DFT results

r2SCAN run on monoclinic BaZnOSe (space group Pm, no. 6) finished: electron band mass = 0.44 m0
PBEsol run on triclinic HfSnGe2Si2N8 (space group P1, no. 1) finished: electron band mass = 0.32 m0
r2SCAN run on trigonal WSSe (space group P-3m1, no. 164), two-dimensional crystal, 2 ML (remark: doubtful) finished: electron band mass = 0.33 m0
PBE run on monoclinic Bi4PO4Cl (space group C2/m, no. 12) finished: electron band mass = 0.17 m0
PW91 run on rhombohedral NiSnBr6 (space group R3, no. 146) finished: electron band mass = 2.50 m0
LDA run on orthorhombic GeS (space group Pnma, no. 62), two-dimensional crystal, 2 ML (remark: doubtful) finished: electron band mass = 1.40 m0
PBE+D3(BJ) run on rhombohedral ordered InSe0.5S0.5 (space group R3m, no. 160), two-dimensional crystal, 1L finished: electron band mass = 0.22 m0
r²SCAN+rVV10 run on rhombohedral BiSbTe3 (space group R3m, no. 160), two-dimensional crystal, 3 ML finished: electron band mass = 0.11 m0
PBEsol run on orthorhombic BaSrZr2O6 (space group Pmm2, no. 25) finished: electron band mass = 0.54 m0
r²SCAN+rVV10 run on rhombohedral Mg2SiGeO6 (space group R3, no. 146) finished: electron band mass = 0.41 m0
PBE+U run on cubic Sr2TiSnO6 (space group Fm-3m, no. 225) finished: electron band mass = 0.49 m0
PBE+D3 run on 2H-GaS, two-dimensional crystal, 2 ML (remark: doubtful) finished: electron band mass = 0.21 m0